| Compound | Symmetry | Case | Functional | Remark | Result |
|---|---|---|---|---|---|
| zinc-blende silicon carbide | - | F substituting for C (F_C), 3C polytype, charge +2, spin 1/2, about C3v symmetry, nucleus: C with 4 Si at 1.88 to 1.89 Å, 6.56 Å from the atom with the most spin, mean of 3 alike | DD-PBE0 on HSE06 geometries | probably depends on the cell's size | A_iso(¹³C) 10.5 MHz; dipolar ¹³C hyperfine coupling constant T (A∥ = a_iso + 2T) 0.04 MHz; spin-up minus spin-down electron count in the atom's Voronoi cell 0.002 electrons |
| C | Fd-3m | O on C's site next to a vacancy of C, charge -1, spin 3/2, about Cs symmetry, nucleus: C with 4 C at 1.53 to 1.55 Å, 6.6 Å from the atom with the most spin | HSE06 | the ground state is unsure | A_iso(¹³C) 10.1 MHz; dipolar ¹³C hyperfine coupling constant T (A∥ = a_iso + 2T) 1.28 MHz; spin-up minus spin-down electron count in the atom's Voronoi cell 0.029 electrons; s-orbital spin population in the atom's PAW sphere 0.005 electrons; p-orbital spin population in the atom's PAW sphere 0.018 electrons |